Relaxed structures from a DFT study of an ordered monolayer of the silanetriol C6H3F5O3Si (O-H* + R-Si(OH)3 → O-Si(OH)2R* + H2O, R = pentafluorophenyl) on α-quartz SiO2(0001) with 9.7 geminal silanols per nm²

They can include metastable forms, forms that only their symmetry keeps from distorting, and reference structures, such as a clean host or a free molecule. Many lattices were held, and may come from another functional. Learned potentials proposed many of the starting structures, and made any amorphous part.

A slab (12 C, 10 F, 14 H, 40 O and 17 Si atoms), relaxed in rev-vdW-DF2 with the first 24 atoms held:
93
Lattice="-8.2789 -1.5933 0 5.5193 -6.3731 0 0 0 36" pbc="T T F"
H -2.756 -7.263 1.009
O -2.461 -6.338 1
H 0.924 -4.077 1.009
O 1.218 -3.152 1
H -3.676 -2.483 1.009
O -3.381 -1.558 1
H -0.725 -6.367 1.192
H -5.324 -4.774 1.192
H -1.645 -1.588 1.192
O 0.182 -6.099 1.441
O -4.417 -4.506 1.441
O -0.738 -1.32 1.441
Si 1.347 -6.998 2.098
Si -3.253 -5.405 2.098
Si 0.427 -2.218 2.098
O 2.318 -5.86 2.697
O -2.282 -4.266 2.697
O -6.881 -2.673 2.697
O -3.629 -6.429 3.291
O 0.051 -3.242 3.291
O -4.549 -1.649 3.291
Si 3.385 -5.634 3.89
Si -1.215 -4.04 3.89
Si -5.814 -2.447 3.89
O -0.748 -5.46 4.531
O -5.295 -3.868 4.483
O -1.644 -0.699 4.465
O 2.737 -4.824 5.135
O -1.938 -3.22 5.102
O -6.517 -1.61 5.112
Si 2.67 -3.307 5.702
Si -1.959 -1.712 5.698
Si -1.042 -6.488 5.762
O 1.152 -3.128 6.247
O -3.41 -1.444 6.375
O -2.478 -6.229 6.499
O -0.826 -1.504 6.844
O 0.086 -6.262 6.92
O -4.53 -4.643 6.898
Si 0.492 -2.235 7.433
Si 1.4 -6.961 7.566
Si -3.239 -5.31 7.622
O -6.685 -2.743 7.909
O 2.413 -5.84 8.168
O -2.245 -4.163 8.228
O 0.15 -3.176 8.712
O -4.524 -1.557 8.816
O -3.711 -6.173 8.926
Si -5.851 -2.386 9.258
Si 3.477 -5.695 9.393
Si -1.068 -4.019 9.358
O -1.103 -0.644 9.642
H -0.951 -6.314 9.91
O -0.494 -5.412 9.945
O -5.427 -3.723 10.087
H -7.818 -1.681 10.053
O -6.856 -1.424 10.152
H -1.419 -1.422 10.165
O -1.611 -3.119 10.654
O 2.725 -5.368 10.791
H -4.698 -3.61 10.777
H 1.605 -2.814 11.228
H -1.026 -5.545 11.746
F -4.575 -1.098 11.684
O 1.261 -3.421 11.935
Si -2.102 -3.656 12.139
O -3.739 -3.607 12.096
Si 2.24 -4.696 12.189
O -1.629 -5.195 12.442
F -0.542 -0.796 12.365
H -4.177 -4.362 12.605
C 0.828 -7.091 12.981
O 3.582 -4.187 13.027
H -3.881 -6.318 13.069
C 1.356 -5.858 13.355
F -5.959 -2.695 13.473
C -0.933 -1.345 13.549
C -1.582 -2.573 13.582
C -5.373 -1.546 13.868
F -2.839 -7.348 14.589
C 1.164 -5.475 14.686
C -0.685 -0.591 14.692
C -1.971 -3.015 14.852
F -2.642 -4.192 14.969
F 1.589 -4.26 15.115
C -5.497 -1.149 15.199
C 0.521 -6.289 15.615
C -1.08 -1.067 15.939
C -1.731 -2.299 16.022
F -6.132 -1.948 16.076
F 0.358 -5.892 16.892
F -0.853 -0.342 17.044
F -2.133 -2.768 17.217

A slab (12 C, 10 F, 14 H, 40 O and 17 Si atoms), relaxed in rev-vdW-DF2 with the first 24 atoms held:
93
Lattice="-12.8783 0 0 0.9199 -4.7798 0 0 0 36" pbc="T T F"
O -7.061 -4.745 1
H -11.955 -4.077 1.009
O -11.66 -3.152 1
H -3.676 -2.483 1.009
O -3.381 -1.558 1
H -8.275 -0.89 1.009
H -5.324 -4.774 1.192
H -9.924 -3.181 1.192
H -1.645 -1.588 1.192
O -4.417 -4.506 1.441
O -9.017 -2.913 1.441
O -0.738 -1.32 1.441
Si -7.852 -3.812 2.098
Si 0.427 -2.218 2.098
Si -4.173 -0.625 2.098
O -2.282 -4.266 2.697
O -6.881 -2.673 2.697
O -11.481 -1.08 2.697
O 0.051 -3.242 3.291
O -4.549 -1.649 3.291
O -9.148 -0.056 3.291
Si -1.215 -4.04 3.89
Si -5.814 -2.447 3.89
Si -10.414 -0.854 3.89
O -5.346 -3.866 4.523
O -9.89 -2.278 4.478
O -1.631 -0.686 4.488
O -1.897 -3.218 5.121
O -6.546 -1.619 5.095
O -11.094 -0.034 5.122
Si -10.206 -3.298 5.707
Si -1.929 -1.707 5.718
Si -6.608 -0.125 5.732
O -11.69 -3.03 6.307
O -7.133 -4.653 6.429
O -3.404 -1.477 6.361
O -4.563 -4.725 6.893
O -9.136 -3.075 6.911
O -0.828 -1.478 6.899
Si -12.385 -2.202 7.517
Si -4.163 -0.624 7.513
Si -7.858 -3.785 7.618
O -2.285 -4.243 8.099
O -6.829 -2.709 8.238
O -11.393 -1.112 8.187
O 0.058 -3.23 8.708
O -4.535 -1.63 8.769
O -8.281 -4.75 8.867
Si -1.421 -3.554 9.281
H -3.136 -2.095 9.446
Si -6.039 -1.924 9.424
Si -10.339 -1.007 9.433
H -7.662 -0.349 9.577
O -6.691 -0.474 9.681
O -9.537 -2.385 9.751
O -2.187 -2.187 9.757
H -2.085 -0.691 10.493
O -1.281 -4.482 10.631
H -9.364 -2.615 10.697
O -5.849 -2.738 10.817
O -11.078 -0.518 10.789
H -2.861 -4.057 11.45
H 0.131 -3.895 11.422
O -3.795 -4.271 11.691
O -11.9 -3.476 11.719
Si -10.623 -4.404 12.064
Si -4.832 -3.05 12.066
F -0.846 -1.655 12.226
O -9.32 -3.43 12.334
H -4.293 -0.883 12.336
F -7.648 -0.739 12.404
O -3.902 -1.792 12.462
H -9.221 -2.893 13.142
C -0.175 -1.603 13.403
C -12.014 -0.683 13.55
C -5.778 -3.668 13.579
C -7.424 -0.081 13.574
F -1.522 -3.408 14.189
C -0.567 -2.481 14.407
F -8.639 -1.828 14.674
C -7.923 -0.667 14.728
C -5.615 -3.073 14.837
C -11.462 -0.601 14.826
F -4.958 -1.896 14.982
F -9.613 -4.419 15.103
C 0.069 -2.413 15.646
C -11.827 -1.447 15.871
C -6.114 -3.631 16.016
C -7.723 -0.058 15.964
F -0.275 -3.265 16.629
F -11.251 -1.341 17.084
F -8.219 -0.615 17.078
F -5.942 -3.007 17.197

A slab (12 C, 10 F, 14 H, 40 O and 17 Si atoms), relaxed in rev-vdW-DF2 with the first 24 atoms held:
93
Lattice="-8.2789 -1.5933 0 5.5193 -6.3731 0 0 0 36" pbc="T T F"
H -2.756 -7.263 1.009
O -2.461 -6.338 1
H 0.924 -4.077 1.009
O 1.218 -3.152 1
H -3.676 -2.483 1.009
O -3.381 -1.558 1
H -0.725 -6.367 1.192
H -5.324 -4.774 1.192
H -1.645 -1.588 1.192
O 0.182 -6.099 1.441
O -4.417 -4.506 1.441
O -0.738 -1.32 1.441
Si 1.347 -6.998 2.098
Si -3.253 -5.405 2.098
Si 0.427 -2.218 2.098
O 2.318 -5.86 2.697
O -2.282 -4.266 2.697
O -6.881 -2.673 2.697
O -3.629 -6.429 3.291
O 0.051 -3.242 3.291
O -4.549 -1.649 3.291
Si 3.385 -5.634 3.89
Si -1.215 -4.04 3.89
Si -5.814 -2.447 3.89
O -0.746 -5.459 4.533
O -5.291 -3.867 4.481
O -1.646 -0.697 4.475
O 2.736 -4.818 5.133
O -1.939 -3.226 5.1
O -6.522 -1.608 5.111
Si 2.672 -3.301 5.703
Si -1.974 -1.72 5.697
Si -1.047 -6.487 5.765
O 1.155 -3.104 6.248
O -3.441 -1.476 6.347
O -2.479 -6.216 6.505
O 0.08 -6.269 6.928
O -4.531 -4.631 6.902
O -0.861 -1.521 6.866
Si 0.479 -2.227 7.437
Si 1.396 -6.988 7.55
Si -3.242 -5.301 7.632
O -6.732 -2.699 7.916
O 2.445 -5.89 8.121
O -2.249 -4.158 8.251
O 0.161 -3.19 8.71
O -4.528 -1.58 8.806
O -3.73 -6.165 8.927
Si -5.867 -2.379 9.259
Si 3.457 -5.691 9.383
Si -1.07 -4.002 9.38
O -1.098 -0.599 9.719
H -0.964 -6.3 9.982
O -0.533 -5.387 10.017
O -5.363 -3.705 10.07
H -7.807 -1.664 10.124
O -6.834 -1.433 10.205
H -1.411 -1.411 10.194
H -6.042 -4.17 10.645
O 2.58 -5.323 10.694
O -1.582 -3.058 10.658
H -4.164 -3.671 11.286
F -4.414 -1.289 11.764
H -0.869 -5.419 11.896
O 1.477 -3.375 11.913
O -3.627 -3.878 12.102
Si 2.339 -4.776 12.209
Si -2.026 -3.566 12.179
F -0.179 -0.921 12.377
O -1.248 -4.916 12.651
H 1.39 -2.749 12.658
H -4.069 -5.305 12.801
C 0.906 -7.184 13.023
O 3.701 -4.536 13.04
C 1.38 -5.917 13.338
C -0.868 -1.215 13.516
F -5.789 -2.82 13.616
C -1.705 -2.328 13.554
C -5.292 -1.603 13.944
F -2.608 -7.277 14.522
C 1.116 -5.458 14.63
C -0.671 -0.368 14.605
C -2.325 -2.575 14.785
F -3.129 -3.661 14.926
F 1.467 -4.19 14.974
C -5.48 -1.134 15.243
C 0.469 -6.228 15.59
C -1.337 -0.634 15.799
C -2.167 -1.751 15.894
F -6.105 -1.908 16.146
F 0.239 -5.751 16.827
F 4.34 -6.192 16.853
F -2.817 -2.01 17.046

A slab (6 C, 5 F, 9 H, 26 O and 11 Si atoms), relaxed in rev-vdW-DF2 with the first 16 atoms held:
57
Lattice="-8.2789 -1.5933 0 0.9199 -4.7798 0 0 0 36" pbc="T T F"
H -7.355 -5.67 1.009
O -7.06 -4.745 1
H -3.676 -2.483 1.009
O -3.381 -1.558 1
H -5.324 -4.774 1.192
H -1.645 -1.588 1.192
O -4.417 -4.506 1.441
O -0.738 -1.32 1.441
Si -3.253 -5.405 2.098
Si 0.427 -2.218 2.098
O -2.282 -4.266 2.697
O -6.881 -2.673 2.697
O 0.051 -3.242 3.291
O -4.549 -1.649 3.291
Si -1.215 -4.04 3.89
Si -5.814 -2.447 3.89
O -5.295 -3.864 4.502
O -1.673 -0.693 4.494
O -1.924 -3.217 5.114
O -6.494 -1.622 5.113
Si -5.612 -4.898 5.721
Si -1.985 -1.712 5.725
O -7.119 -4.68 6.298
O -3.43 -1.468 6.431
O -4.532 -4.679 6.929
O -0.857 -1.473 6.874
Si -7.802 -3.769 7.459
Si -3.228 -5.376 7.614
O -6.742 -2.653 7.96
O -2.197 -4.265 8.216
O 0.097 -3.073 8.76
O -4.574 -1.523 8.888
Si -5.87 -2.411 9.324
Si -1.119 -3.941 9.396
O -5.286 -3.763 10.011
H -5.788 -4.624 10.085
O -1.278 -0.433 10.078
O -6.812 -1.521 10.346
H -1.644 -1.339 10.267
H -7.774 -1.77 10.366
O -1.824 -2.998 10.554
H -4.171 -4.547 11.282
O -3.356 -4.742 11.804
F -7.619 -4.425 11.938
Si -2.432 -3.4 12.065
H -3.756 -1.442 12.298
O -3.205 -2.16 12.714
C 0.3 -3.654 12.97
C -1.049 -3.915 13.215
F -5.659 -5.512 13.463
C -6.949 -5.789 13.733
C -1.33 -4.698 14.34
F -2.614 -4.927 14.693
C -8.193 -1.85 14.799
C -1.251 -0.499 15.116
F -7.216 -2.411 15.532
F -1.555 -1.296 16.159

A slab (6 C, 5 F, 9 H, 26 O and 11 Si atoms), relaxed in rev-vdW-DF2 with the first 16 atoms held:
57
Lattice="-8.2789 -1.5933 0 0.9199 -4.7798 0 0 0 36" pbc="T T F"
H -7.355 -5.67 1.009
O -7.06 -4.745 1
H -3.676 -2.483 1.009
O -3.381 -1.558 1
H -5.324 -4.774 1.192
H -1.645 -1.588 1.192
O -4.417 -4.506 1.441
O -0.738 -1.32 1.441
Si -3.253 -5.405 2.098
Si 0.427 -2.218 2.098
O -2.282 -4.266 2.697
O -6.881 -2.673 2.697
O 0.051 -3.242 3.291
O -4.549 -1.649 3.291
Si -1.215 -4.04 3.89
Si -5.814 -2.447 3.89
O -5.296 -3.866 4.498
O -1.674 -0.694 4.492
O -1.918 -3.218 5.116
O -6.494 -1.623 5.114
Si -5.615 -4.897 5.719
Si -1.975 -1.712 5.727
O -7.115 -4.676 6.305
O -3.423 -1.478 6.433
O -4.532 -4.679 6.924
O -0.839 -1.461 6.864
Si -7.799 -3.768 7.47
Si -3.219 -5.366 7.6
O -6.723 -2.671 7.984
O -2.192 -4.238 8.169
O 0.098 -3.085 8.758
O -4.575 -1.485 8.893
Si -5.886 -2.34 9.345
Si -1.102 -3.991 9.361
O -1.231 -0.544 9.901
H -5.747 -4.574 10.112
O -5.38 -3.637 10.186
H -7.798 -1.663 10.305
O -6.843 -1.376 10.288
O -1.813 -3.272 10.622
H -1.738 -1.035 10.592
H -4.483 -3.984 11.646
O -2.964 -1.481 11.94
Si -2.534 -3.055 12.071
O -3.761 -4.103 12.324
H -3.754 -1.021 12.305
F 0.036 -1.561 12.395
C -1.237 -3.307 13.403
C -0.077 -2.529 13.35
F -6.202 -3.472 14.138
C -7.282 -4.275 14.22
C -1.27 -4.272 14.414
F -2.355 -5.067 14.583
C -7.344 -5.275 15.192
C -0.204 -4.48 15.288
F -6.317 -5.461 16.036
F -1.183 -0.667 16.228

A slab (6 C, 5 F, 9 H, 26 O and 11 Si atoms), relaxed in rev-vdW-DF2 with the first 16 atoms held:
57
Lattice="-8.2789 -1.5933 0 0.9199 -4.7798 0 0 0 36" pbc="T T F"
H -7.355 -5.67 1.009
O -7.06 -4.745 1
H -3.676 -2.483 1.009
O -3.381 -1.558 1
H -5.324 -4.774 1.192
H -1.645 -1.588 1.192
O -4.417 -4.506 1.441
O -0.738 -1.32 1.441
Si -3.253 -5.405 2.098
Si 0.427 -2.218 2.098
O -2.282 -4.266 2.697
O -6.881 -2.673 2.697
O 0.051 -3.242 3.291
O -4.549 -1.649 3.291
Si -1.215 -4.04 3.89
Si -5.814 -2.447 3.89
O -5.291 -3.865 4.497
O -1.675 -0.693 4.497
O -1.924 -3.22 5.115
O -6.492 -1.623 5.116
Si -5.611 -4.895 5.719
Si -1.985 -1.715 5.726
O -7.113 -4.665 6.298
O -3.435 -1.484 6.431
O -4.53 -4.676 6.927
O -0.858 -1.475 6.874
Si -7.803 -3.766 7.465
Si -3.222 -5.373 7.605
O -6.746 -2.647 7.971
O -2.178 -4.265 8.185
O 0.112 -3.09 8.756
O -4.58 -1.495 8.897
Si -5.89 -2.364 9.332
Si -1.092 -3.985 9.372
O -1.203 -0.515 9.938
H -5.773 -4.608 10.085
O -5.346 -3.697 10.086
H -7.787 -1.717 10.345
O -6.83 -1.439 10.327
H -1.678 -1.208 10.449
O -1.81 -3.18 10.587
H -4.433 -4.073 11.499
Si -2.509 -3.135 12.081
O -3.716 -4.229 12.173
F -7.805 -4.022 12.154
O -2.92 -1.568 12.207
H -3.796 -1.122 12.283
C 0.121 -3.282 13.163
C -1.223 -3.603 13.36
F -5.843 -5.066 13.7
C -7.125 -5.396 13.936
C -1.493 -4.452 14.439
F -2.765 -4.807 14.733
C 0.842 -4.688 14.967
C -0.489 -5.005 15.23
F -7.375 -2.039 15.712
F -1.707 -1.084 16.227
